First-principles data

crystal, symmetry, case, method, remark, result
MgO, Fm-3m, "B on Mg's site next to B on Mg's site, charge +2, atom: B with 3 O at 1.38 to 1.41 Å and 3 Mg at 2.40 to 2.43 Å, part of the defect", r2SCAN meta-GGA, -, Bader charge of B (ground state) 2.33 e
amorphous HfO2 with 6.7 F atoms/nm², -, "B atom (bonded to 3 F, and to O of the surface) of intact adsorbed BF3, coverage 0.84 × 10¹⁴ cm⁻²", r2SCAN on r2SCAN+rVV10 geometries, "one small patch, and a learned potential made the glass; the surface is metastable, as it has a lower form", "Bader charge of B (ground state) 2.45 e; Bader charge of B (with the core hole, counting its charge) 2.29 e; adsorbate's gain of Bader electrons with the core hole (which overstates the charge transfer) 0.48"
zinc-blende boron nitride, -, "C_B-H_i complex, charge -2, atom: B with 3 N at 1.46 to 1.60 Å and 1 C at 1.59 Å, 1.6 Å from the defect", r2SCAN meta-GGA, -, Bader charge of B (ground state) 2.15 e; change in the Bader charge of B (from the perfect crystal) -0.04 e
Mo3Al, Pm-3n, "B migration by the interstitial mechanism, at the highest saddle for diffusion in three dimensions, B next to 3 Mo and 2 Al", r2SCAN meta-GGA, -, Bader charge of B -1.33 e; Bader volume of B 11.2 Å³
copper, Fm-3m, "(100) cleavage through a layer of interstitial B, B at the cleaved surface after relaxation, B areal density 3.92 nm⁻², i.e. 1 per 4 in-plane primitive cells, uncharged cell, interlayer spacing 1.79 Å at the cut", r2SCAN meta-GGA, -, Bader charge of B -0.18 e; shortest B-Cu distance 1.926 Å; height of B above the outermost host atom 0.42 Å
4H-carborundum, -, "B_Si-C_Si complex, 4H polytype, charge +1, on the Si site with 4 C at 1.88 to 1.89 Å, atom: B with 3 C at 1.63 Å, part of the defect", r2SCAN meta-GGA, -, Bader charge of B (ground state) 1.79 e